In₂PSb, film, in (110) orientation,, roughly 9 Å in thickness, outermost P sites occupied by As
functional: HSE06
ionization potential: 5.12 eV

RhAg₂F₈ in C2/m, #12
functional: PBEsol
lattice constant a: 9.656 Å
lattice constant b: 7.426 Å
lattice constant c: 4.371 Å
density: 4.993 g/cm³
mean distance to the nearest neighbour: 1.992 Å
β of the conventional cell: 92.72 °

CuHgF5 in C2/m, Zn substituting for Cu, 1 in 4
functional: HSE03
remark: doubtful: the moment doesn't fit the electron count, so bands are partly filled on this k-mesh
theoretical widest gap near the Fermi level: 1.751 eV
theoretical gap between filled and empty levels: 0.000 eV
net spin moment of the cell: 1.247 μB
largest spin moment on one atom: 1.157 μB

Ba₂Ca₇ in P-31m, #162
functional: LDA
density of states within about 0.2 eV of the Fermi level: 1.373 states/eV per atom

Ti2CrRh in P4/mmm, neutral Ti-on-Cr antisite, 32-atom cell, from the pure elements
functional: r2SCAN
formation energy: 0.02 eV

Y6CSe5 in C2/m, (010) surface, 17.8 Å film
functional: r2SCAN
work function: 2.77 eV

BaMgBiH in P3m1
functional: PBEsol
lowest optical phonon at the zone centre (negative if imaginary): 76.23 cm⁻¹

InGa₃As₂Sb₂ in C2, #5, aluminum atom occupying a gallium lattice site (site 2 of 2), site fraction 1/12
functional: HSE06
theoretical widest gap near the Fermi level: 0.782 eV
theoretical gap between filled and empty levels: 0.782 eV

CsRb₄Br₅ in Immm, #71, (100) slab, 9.8 Å thick film
functional: LDA
ionization potential: 5.61 eV

TaV₅W₄ in P4/mmm, #123
functional: PET-MAD-S 1.6 (machine-learned potential)
formation energy: -0.12 eV/atom

LaSn, film, in (001) orientation,, roughly 13 Å in thickness, outermost La sites occupied by Sr
functional: HSE06
work function: 3.17 eV

Pd₂In in Pnma, #62, gold atom occupying a palladium lattice site (site 1 of 2), site fraction 1/16
functional: optPBE-vdW
density of states within about 0.4 eV of the Fermi level: 0.369 states/eV per atom